PET-MAD-S 1.6 (machine-learned potential) run on Fr5AuBr4 (I4/mmm) finished: formation energy from the elements = -1.61 eV/atom
WC run on niobium silicide (Nb3Si2) (P4/mbm) (remark: doubtful: it includes the strain energy of another functional's geometry) finished: formation energy from the elements = -0.70 eV/atom
r2SCAN run on ordered ScTe0.75Se0.25 (C2/m) finished: formation energy from the elements = -1.42 eV/atom
vdW-DF2 run on HSe2Y (P21/m), 2D sheet, layer count 1 finished: formation energy from the elements = -1.25 eV/atom
BEEF-vdW run on Zr2MoN3 (C2/m) (remark: doubtful: it includes the strain energy of another functional's geometry) finished: formation energy from the elements = -1.17 eV/atom
AM05 run on rhodium zinc boride (Rh6Zn5B) (Immm) (remark: doubtful: it includes the strain energy of another functional's geometry) finished: formation energy from the elements = -0.36 eV/atom
SCAN+rVV10 run on V-Co compound VCo5 (Cmmm) (remark: doubtful: it includes the strain energy of another functional's geometry) finished: formation energy from the elements = -0.06 eV/atom
r2SCAN run on zinc metavanadate (Amm2) finished: formation energy from the elements = -2.25 eV/atom